Simulation summary

hydroxylated β-Ga2O3(010), with 5.8 terminal OH and 5.8 bridging OH per nm², reaction O-H* + SnCl4 → O-SnCl3* + HCl (first ligand exchange), 1.37 nm² cell; ωB97M-V//r²SCAN+rVV10 (remark: r2SCAN+rVV10 missed its lab check on barriers; the path ends above the lowest product, and the step's own rise may be far lower); overall barrier (largest rise from any state to a later one, desorption included) 1.38 eV
oxygen in-diffusion at the Si/Ti-terminated C54-TiSi₂(131) surface, axes a < b < c, the most weakly bound atom of an adsorbed layer of 9.5 O atoms/nm² (7 per cell), with the others left on the surface, from its most stable site on the surface to that up to 2.15 Å deep; RPBE on rescaled rev-vdW-DF2 geometries (remark: not checked against measurements); overall barrier (without zero-point energy) 1.15 eV
H out-diffusion at the Co/Si-terminated CoSi₂(110) surface, least strongly bound atom of the H adlayer (9.9 nm⁻², 8 per cell), from its lowest-energy site within 2.15 Å below the surface to its lowest-energy adsorption site, other adatoms remaining on the surface; rev-vdW-DF2 (remark: not checked against measurements; the saddle leads to a state with another adatom moved); overall barrier (without zero-point energy) 0.08 eV
inward transport of atomic chlorine at the PtSi (011) facet terminated by silicon, axes b < a < c, 1.3 Cl atoms/nm², from its most stable site on the surface to that 2.37 to 4.73 Å deep; RPBE on rescaled rev-vdW-DF2 geometries (remark: not checked against measurements; the saddle leads to a state with a displaced host atom); overall barrier (without zero-point energy) 6.81 eV
hydroxylated monoclinic HfO2(-111), with 2.3 terminal OH and 2.3 bridging OH per nm², reaction O-H* + SiH(NMe2)3 → O-SiH(NMe2)2* + HNMe2 (first ligand exchange), 1.31 nm² cell; r²SCAN+rVV10 (remark: this method missed its lab check on barriers; a higher saddle may lie on the way; includes a rearrangement after desorption); overall barrier (largest rise from any state to a later one, desorption included) 0.44 eV
fluorinated m-ZrO₂(1̄11) with 18.0 F/nm², ligand transfer F* + TiCl4 → Cl* + TiFCl3, which hands Cl to a top Zr atom (originally bonded to 5 F and 3 O; already with 1 Cl in place of as many F), 1.33 nm² surface cell; HSE06-D3(BJ)//r²SCAN+rVV10 (remark: r2SCAN+rVV10 missed its lab check on barriers; a more strongly bound state lies off this path; the ligand ends on another atom; the saddle may be that of another motion; the starting surface has a lower form; the surface is metastable, as it has a lower form); overall barrier (largest rise from any state to a later one, desorption included) 0.65 eV
inward diffusion of O at the stepped Ir(211) surface, the most weakly bound atom of an adsorbed layer of 5.5 O atoms/nm² (4 per cell), with the others left on the surface, from its most stable site up to 2.15 Å deep to that 2.15 to 4.3 Å deep; r²SCAN+rVV10 on rescaled rev-vdW-DF2 geometries (remark: not checked against measurements); overall barrier (without zero-point energy) 3.45 eV
α-AlF3(01-12) with one added AlF3 unit, ligand transfer F* + Zn(CH3)2 → CH3* + ZnF(CH3), which hands CH3 to the added Al atom (originally bonded to 5 F), 1.92 nm² cell; RPBE//r²SCAN+rVV10 (remark: r2SCAN+rVV10 missed its lab check on barriers; a more strongly bound state lies off this path); overall barrier (largest rise from any state to a later one, desorption included) 0.91 eV
fluorinated wurtzite ZnO(10-10), with 11.9 F per nm², ligand transfer F* + SiI(CH3)3 → I* + SiF(CH3)3, which hands I to a top Zn atom (originally bonded to 4 F and 1 O), 1.34 nm² cell; ωB97M-V//r²SCAN+rVV10 (remark: r2SCAN+rVV10 missed its lab check on barriers; a higher saddle may lie on the way; a more strongly bound state lies off this path; the surface is metastable, as it has a lower form); overall barrier (largest rise from any state to a later one, desorption included) 0.59 eV
F migration toward the interior of NiSi at its Ni/Si-terminated (111) facet, a, b, c labelled so that b < a < c, most weakly bound adatom of the F layer at 5.2 atoms per square nanometre (4 per cell), all other adatoms left adsorbed, from the lowest-energy site no deeper than 2.15 Å to the lowest-energy site between 2.15 and 4.3 Å deep; RPBE on rescaled rev-vdW-DF2 geometries (remark: not checked against measurements; metastable, as a structure with another adatom moved lies lower); overall barrier (without zero-point energy) 0.45 eV
C out-diffusion at the Al/Ru-terminated RuAl(110) surface, initial state: most stable subsurface site down to 2.15 Å, final state: most stable surface site, 1.3 C atoms nm⁻²; RPBE on rescaled rev-vdW-DF2 geometries (remark: not checked against measurements); overall barrier (without zero-point energy) 0.56 eV
α-cristobalite SiO2(101) with 4.9 single silanols per nm², reaction O-AlEt2* + H2 → O-AlHEt* + C2H6 (co-reactant's ligand exchange; following O-H* + AlEt3 → O-AlEt2* + C2H6; the grafted Al is bonded to one O and one OH of the surface), 1.63 nm² cell; r²SCAN+rVV10 (remark: this method missed its lab check on barriers; includes a rearrangement after desorption); overall barrier (largest rise from any state to a later one, desorption included) 1.56 eV